First-principles data

[HSE06 (partly with r2SCAN force constants) + T-matrix and Boltzmann transport] wurtzite BeO [P63mc], B on Be's site, charge +1, no free-carrier scattering, averaged over directions (remark: the same calculation in r2SCAN missed its lab check on dopants that give free carriers; the defect's scattering is probably a little low): threshold defect concentration (lowering the lattice thermal conductivity at 300 K by 10%) = 2.2e+19 cm⁻³, threshold defect concentration (lowering the lattice thermal conductivity at 300 K by 50%) = 4.2e+20 cm⁻³
[rev-vdW-DF2] the reaction Al(N(CH3)2)Cl2* → Al(N(CH3)2)Cl* + Cl* on Al/Ir-terminated IrAl(110): Al-Cl distance in the transition state (breaking bond) = 3.19 Å, magnitude of the transition state's imaginary frequency (rigid slab) = 56 cm-1, net Bader charge on the adsorbate in the transition state = -0.16 e, zero-point correction to the forward barrier = -0.02 eV